{"compound": "cubic GeTe (100) with a Ti (10-10) overlayer", "method": "r²SCAN+rVV10", "shortest nearest-neighbour distance across the interface [Å]": 2.46, "potential step due to the interface dipole [eV]": -0.50}
{"compound": "crystalline HfTaC2 gate electrode on ZrO2, with 7 interfacial O atoms per nm²", "method": "r²SCAN", "remark": "a learned potential made the glass; this method failed its lab check", "gate electrode EWF [eV]": 3.698}
{"compound": "HfTe2 (0001) with a Co2MnSi (111) overlayer", "method": "r²SCAN+rVV10", "ideal work of separation [J/m²]": 2.01, "shortest nearest-neighbour distance across the interface [Å]": 2.54, "contact potential Vc [eV]": -0.88}
{"compound": "α-Ga2O3 (0001)/ZrB2 interface", "method": "r²SCAN with HSE06 band edges", "remark": "this method failed its lab check", "n-SBH [eV]": 0.25, "p-SBH [eV]": 4.37}
{"compound": "Pt (110) with an AlF3 (10-14) overlayer", "method": "r²SCAN+rVV10", "remark": "this method missed its lab check", "out-of-plane static dielectric constant of the film": 4.99}
{"compound": "PdBi2–monolayer PdS2 interface", "method": "r²SCAN+rVV10", "work of adhesion W_adh for rigid separation [J/m²]": 0.393, "out-of-plane spacing between the 2D layer and the electrode [Å]": 3.101, "WF of the contact [eV]": 3.811, "vacuum-level shift ΔE_vac upon sheet adsorption [eV]": 0.595}
{"compound": "largely disordered Be3Pt gate electrode on ZrO2", "method": "r²SCAN with HSE06 band edges", "remark": "a learned potential made the glass; doubtful", "p-SBH [eV]": 4.035}
{"compound": "Ba0.5Pb0.5Hf0.25Sn0.75O3/SrxPb1−xZrO3 (x = 0.5), strained to Ba0.5Pb0.5Hf0.25Sn0.75O3 (001)", "method": "a dielectric-dependent hybrid+SOC", "remark": "this method failed a lab check: barrier for electrons", "conduction-band offset (Sr0.5Pb0.5ZrO3 minus Ba0.5Pb0.5Hf0.25Sn0.75O3) [eV]": 0.863}